Compound	Case	Theory	Remark	Kinetic energy of the Al along the normal (at 4.53 fs) [eV]	Kinetic energy of the Al along the normal (at 9.34 fs) [eV]	Kinetic energy of the Al along the normal (at 13.73 fs) [eV]	Kinetic energy of the Al along the normal (at 19.75 fs) [eV]	Kinetic energy of the Al along the normal (at 26.98 fs) [eV]	Kinetic energy of the Al along the normal (at 33.96 fs) [eV]
rearranged form of amorphous Al2O3 with OH	recoil ejection of Al from the surface, kick along the outward normal to the Al atom, which has 4 Al-O bonds to the surface and lies 3.04 Å below the highest atom, 1.11 nm² cell at 0 K, one trajectory after a recoil of 20.33 eV	r2SCAN molecular dynamics	a learned potential made the glass	18.77	15.89	12.88	9.10	6.40	5.06